[DFT (PBE)] ZnPb (Pm-3m, cubic), neutral O interstitial, 32-atom cell, Pb-rich: defect formation energy = -1.88 eV
[DFT (r2SCAN)] TiNbO4 (Cmmm) (remark: doubtful): density of electronic states g(E) within roughly 0.4 eV on either side of the Fermi level = 0.459 states/eV per atom
[DFT (PBE)] AlSb (P3m1, trigonal): lattice constant a = 4.396 angstrom, cell parameter along the c axis = 7.228 angstrom
[PBE0] Bi2O2Se (I4/mmm, tetragonal), Sb replacing Se, 1 in 5 (remark: doubtful): total spin magnetic moment of the cell = 0.000 μB, max. atomic spin moment ms = 0.000 μB